Simulation summary

We ran MACE-MPA-0+D3(BJ) (machine-learned potential) on a sheet of GeSiP2 (space group Cm) (1 layer) and found that its formation energy is 0.0 eV/atom.
We ran GGA-PBEsol on YHf2Zr (space group P-6m2) and found that its theoretical band gap is 0.0 eV.
We ran LDA on a freestanding sheet of 3R-tantalum disulphide (space group R3m, no. 160) (1 layer) and found that its cleavage energy is 0.3 J/m2.
When Sc2AlInN4 (space group Pmm2) is calculated with HSE06 (remark: doubtful: it includes the strain energy of another functional's geometry), the energy of mixing from ScInN2 and ScAlN2 in the Pmmn structure is 68.03 meV/atom.
When Mg<sub>2</sub>CdSnZn<sub>4</sub>O<sub>8</sub> (space group P1, no. 1) is calculated with GGA-PBEsol, the mean distance from Sn to its 4 nearest neighbours is 2.196 Å.
We ran PBE+SOC on a (110)-oriented surface of CsCl-type LiPb (12.6 Å film) (remark: doubtful) and found that its density of states within about 0.2 eV of the Fermi level is 0.346 states/eV per atom.
When CsRbClI (space group R3m, no. 160) is calculated with vdW-DF-cx, the theoretical band gap is 4.0 eV.
We ran GGA-PBEsol on MgCd<sub>2</sub>ZnTe<sub>3</sub>Se (space group P1, no. 1) and found that its density is 5.263 g/cm³, its mean distance to the nearest neighbour is 2.591 Å, its lattice constant a is 6.258 Å, its lattice constant b is 6.259 Å, its lattice constant c is 7.634 Å and its mean distance from Te to its 4 nearest neighbours is 2.754 Å.
We ran GGA-PBE on the (001) surface of rock-salt YN (space group Fm-3m) (17.2 Å film) and found that its electron affinity is 3.0 eV.
We ran GGA-PBE on As substituting for Ge (site 2 of 4) in SnSi3Ge4 (space group R3m) (25% As) and found that its density of states within about 0.4 eV of the Fermi level is 0.247 states/eV per atom.
We ran GGA-PBE on InAl<sub>2</sub>Sb<sub>3</sub> (space group P3m1, no. 156) and found that its lattice constant a is 4.498 Å and its lattice constant c is 11.03 Å.
We ran HSE06@PBE on a sheet of MgSn3O4 (space group I4mm) (1 layer) (remark: doubtful) and found that its ionization energy is 5.2 eV.
We ran vdW-DF-C09 on a (0001)-oriented surface of InGaO<sub>3</sub> (space group R-3, no. 148) (18.8 Å film) and found that its ionization energy is 6.3 eV.
When pentatantalum trisilicide (space group Fmmm, no. 69) is calculated with LDA, the density of states within about 0.4 eV of the Fermi level is 0.355 states/eV per atom.
We ran GGA-PBE on a neutral indium vacancy in cubic indium monoarsenide (space group F-43m, no. 216) (32-atom cell) (remark: doubtful: the moment doesn't fit the electron count, so bands are partly filled on this k-mesh) and found that its net spin moment of the cell is 1.692 μB and its largest spin moment on one atom is 0.101 μB.
We ran WC on Pb<sub>3</sub>S<sub>2</sub>Se (space group Imm2, no. 44) and found that its hole mass (harmonic mean over directions) is 0.145 m_e.
When aluminum-site germanium in TaRu<sub>2</sub>Al (space group P4/mmm, no. 123) (25% Ge) is calculated with GGA-PBE, the lattice constant a is 3.114 Å, the lattice constant c is 6.107 Å, the mean distance from the doped site to its 8 nearest neighbours is 2.640 Å and the change in volume per atom is -0.070 %.
When a (010)-oriented surface of VW<sub>2</sub>Ge<sub>2</sub>Si<sub>4</sub> (space group Fmmm, no. 69) (12.0 Å film) is calculated with PET-MAD-S 1.6 (machine-learned potential), the surface energy is 1.8 J/m2.
When Ba<sub>2</sub>SrHf<sub>2</sub>TiO<sub>9</sub> (space group Cmmm, no. 65) is calculated with r²SCAN, the density is 7.386 g/cm³, the mean distance to the nearest neighbour is 2.173 Å, the lattice constant a is 5.772 Å, the lattice constant b is 17.30 Å, the lattice constant c is 4.102 Å and the mean distance from Ti to its 6 nearest neighbours is 1.995 Å.
We ran PET-MAD-S 1.6 (machine-learned potential) on a neutral germanium vacancy (next to 1 C) in Ge<sub>3</sub>C (space group P6<sub>3</sub>mc, no. 186) (32-atom cell, C-rich) and found that its formation energy is 1.5 eV.
We ran GGA-PBE on AlB<sub>3</sub>P<sub>2</sub>Sb<sub>2</sub> (space group Pm, no. 6) and found that its density of states within about 0.4 eV of the Fermi level is 0.275 states/eV per atom.
We ran r²SCAN on germanium-site aluminum in IrPdGe (space group P4/nmm, no. 129) (1 in 8) and found that its substitution energy is -0.6 eV.
When Ni4CoGd (space group Cmmm) is calculated with MACE-MPA-0 (machine-learned potential), the transverse speed of sound in a polycrystal is 2.741 km/s and the elastic Debye temperature is 380.0 K.
When a neutral rubidium vacancy in CsRbSnBr<sub>6</sub> (space group F-43m, no. 216) (36-atom cell) is calculated with GGA-PBEsol, the net spin moment of the cell is 0.958 μB and the largest spin moment on one atom is 0.031 μB.
When a neutral indium vacancy in InGa<sub>2</sub>As<sub>3</sub> (space group Cm, no. 8) (30-atom cell, from the pure elements) is calculated with LDA (remark: doubtful), the formation energy is 3.0 eV.
We ran HSE06 on SnSb<sub>2</sub>Te<sub>4</sub> (space group R-3m, no. 166) and found that its theoretical smallest direct gap is 0.267 eV.
When oxygen-site fluorine (next to 3 Sc) in InScCdO<sub>4</sub> (space group R3m, no. 160) (1 in 16) is calculated with GGA-PBEsol, the lattice constant a is 3.469 Å, the lattice constant c is 27.78 Å, the mean distance from the doped site to its 3 nearest neighbours is 2.069 Å and the change in volume per atom is 1.239 %.
When the (11-20) surface of GaAlNP (space group R3m) (5.3 Å film) is calculated with GGA-PBE, the surface energy is 0.7 J/m2.
When TaNb<sub>2</sub>WO<sub>8</sub> (space group Cmm2, no. 35) is calculated with GGA-PBE, the density of states within about 0.4 eV of the Fermi level is 0.410 states/eV per atom.
We ran PBE+D3(BJ) on a freestanding sheet of hafnium(IV) telluride (space group P-3m1, no. 164) (1 layer) and found that its density of states within about 0.2 eV of the Fermi level is 0.294 states/eV per atom.
We ran GGA-PBEsol on a (100)-oriented surface of HInO<sub>2</sub> (space group Pmn2<sub>1</sub>, no. 31) (6.6 Å film) and found that its ionization energy is 6.8 eV.
Experiment gives HfC (phase not stated) a mean surface energy of 2.13 J/m² (1723 K, multiphase equilibrium). We ran LDA on a (110)-oriented surface of NaCl-type hafnium(IV) carbide (6.5 Å film) and found that its surface energy is 4.0 J/m2.